Task: estimate the HSEsol result for La4AgIn in P4/mmm.
Answer: computed band gap E_g 0.00 eV

Task: estimate the PBEsol+DMFT result for the HfFe4Ge6(001) surface in I-42m (4.3 Å thick).
Answer: computed band gap E_g 0.00 eV

Q: What does HSE12s give for the (100) surface of BeHgS2 in Pna21 (9.6 Å film)?
A: The computed band gap E_g is 2.85 eV.

Task: estimate the BEEF-vdW result for the (11-20) surface of BaIrRhCu in R3m (8.7 Å film).
Answer: computed band gap E_g 0.00 eV

Task: estimate the GGA-PBEsol result for the La2RhPtP2(11-20) surface in P-6m2 (6.2 Å thick).
Answer: computed band gap E_g 0.00 eV

Task: estimate the HSE result for CoPtSe4 in P1.
Answer: computed band gap E_g 0.00 eV

Task: estimate the LDA result for the CdHg4SSe4(010) surface in Imm2 (6.5 Å thick).
Answer: computed band gap E_g 0.89 eV

Task: estimate the SCAN+rVV10 result for CsKPdH6 in F-43m.
Answer: computed band gap E_g 3.71 eV

Task: estimate the r²SCAN+rVV10 result for Ca4Tl4S4BrCl3 in R3m.
Answer: computed band gap E_g 2.78 eV

Task: estimate the HSE06+D3(BJ) result for Ti3TaS2Te5Se in Pm.
Answer: computed band gap E_g 0.00 eV

Q: What does GGA-PBEsol give for a (110) thin film of MgAuSb (~11 Å thick, indexed on the ordered crystal's axes, outermost Mg replaced by Cd)?
A: The computed band gap E_g is 0.00 eV.

Task: estimate the HSE result for the Ta5W4Al(101) surface in P4/mmm (9.6 Å thick).
Answer: computed band gap E_g 0.00 eV

Task: estimate the LDA result for Sc6Bi2SbSe3 in C2/m.
Answer: computed band gap E_g 0.00 eV

Q: What does r²SCAN give for a (10-10) thin film of SrAl (roughly 12 angstroms thick)?
A: The computed band gap E_g is 0.00 eV.

Task: estimate the HSE result for the LiCaBi(100) surface in Pnma (7.7 Å thick).
Answer: computed band gap E_g 0.96 eV

Q: What does optB86b-vdW give for the (110) surface of BaAgSbSe3 in P21/m (11.3 Å film)?
A: The computed band gap E_g is 1.16 eV.

Q: What does HISS give for the MgLa2Y(100) surface in I-4m2 (12.3 Å thick)?
A: The computed band gap E_g is 0.00 eV.

Task: estimate the LDA result for the CaAu2Al(100) surface in Pnma (11.2 Å thick).
Answer: computed band gap E_g 0.00 eV

Task: estimate the HSE result for a (101) thin film of Mg2Y3Sc (thickness ≈ 14 Å, indexed as {301} in the underlying tetragonal cell).
Answer: computed band gap E_g 0.00 eV

Q: What does HISS+SOC give for Zr2Se3Te in Cc?
A: The computed band gap E_g is 0.58 eV.

Q: What does r²SCAN give for the (11-20) surface of SrAuAg2 in R3m (4.7 Å film)?
A: The computed band gap E_g is 0.00 eV.

Q: What does r²SCAN give for a (110) thin film of MgInSnBi (~7 Å thick, indexed on the ordered crystal's axes, outermost In replaced by Pb)?
A: The computed band gap E_g is 0.00 eV.

Q: What does HSE give for the Ti2Pd2Ag(100) surface in P4/mbm (11.1 Å thick)?
A: The computed band gap E_g is 0.00 eV.

Q: What does r²SCAN give for the ZrCd3(111) surface in Pm-3m (7.5 Å thick)?
A: The computed band gap E_g is 0.00 eV.